- Y2Ru3Cu (space group R-3m): PET-MAD-S 1.6 (machine-learned potential) c44 45.90 GPa, ν_VRH 0.374, polycrystalline longitudinal sound velocity 4.613 km s⁻¹, shear sound speed (polycrystalline) 2.067 km s⁻¹, elastic Debye temperature θD 267.9 K
- Ca2RuSbO6 (space group C2/m), fixed Ca2RuBiO6 cell: r²SCAN highest spin magnetic moment among all atomic sites 0.839 Bohr magnetons